PBE0-D3(BJ)//ωB97X-D3(BJ) gives the gas-phase protolysis Ir(CH2CHCHCH2)Cp + N2H4 → Ir(CH2CHCHCH2)(NH2NH) + CpH (remark: the same calculation in ωB97M-V missed its lab check on activation energies; the saddle lies below the separated products) a ΔH‡(298 K) relative to separated reactants on the singlet surface of 122.7 kJ/mol.

PW6B95-D3(BJ)//ωB97X-D3(BJ) predicts that the protolysis reaction AlH(CH3)2(g) + (CH3)3CNH2(g) → Al((CH3)3CNH)(CH3)2(g) + H2(g) (remark: the same calculation in ωB97M-V missed its lab check on activation energies) has a ΔH‡(298 K) relative to separated reactants on the singlet surface of -2.2 kJ/mol.

r2SCAN-D4//ωB97X-D3(BJ) gives the gas-phase reaction MoO2(acac)2 + C6H5OH → MoO(OC6H5)(acac)2(OH) (second reactant: a molecular model of a phenolic hydroxyl; surface modeled: an oxidised carbon mask, or a resist; acac: acetylacetonate) (remark: not checked against measurements) a ΔH‡(298 K) relative to separated reactants on the singlet surface of 62.9 kJ/mol.

r2SCAN-D4//ωB97X-D3(BJ) predicts that the gas-phase protolysis MoH2Cp2 + (CH3)3CNH2 → MoH((CH3)3CNH)Cp2 + H2 (remark: the same calculation in ωB97M-V missed its lab check on activation energies) has a ΔH‡(298 K) relative to separated reactants on the singlet surface of 264.6 kJ/mol.